We ran Stillinger-Weber (force field) on orthorhombic CdHgSTe [Pmm2] and found that its lowest zone-centre optic mode frequency (negative when imaginary) is 43.28 cm-1.